Computed values

formula, space group, case, functional, result, observed
GeSi9, I-4, -, PBEsol, lattice parameter a 8.621 angstrom; c-axis length 5.453 angstrom; volumetric mass density 2.667 g/cm³; average nearest-neighbor distance 2.356 angstrom; minimum distance from Si to its nearest neighbors 2.351 angstrom; maximum distance from Si to its first-shell neighbors 2.396 angstrom, -
TiHfCN, P4/mmm, -, PBE, lattice parameter a 3.135 angstrom; c-axis length 4.500 angstrom; volumetric mass density 9.475 g/cm³; average nearest-neighbor distance 2.217 angstrom, -
AlB3N4, C2/m, "(001) biaxial strain, ε = -1%", rVV10, lattice parameter a 9.044 angstrom; lattice parameter b 5.217 angstrom; average nearest-neighbor distance 1.497 angstrom; minimum distance from N to its nearest neighbors 1.439 angstrom; maximum distance from N to its first-shell neighbors 1.541 angstrom, -
CsLaS2, R-3m, -, PBEsol, lattice parameter a 4.283 angstrom; c-axis length 23.77 angstrom; volumetric mass density 4.431 g/cm³; average nearest-neighbor distance 3.041 angstrom; minimum distance from Cs to its nearest neighbors 3.492 angstrom; maximum distance from Cs to its first-shell neighbors 3.492 angstrom, "a = 4.306, c = 24.08 Å (α-NaFeO2 type, X-ray diffraction)"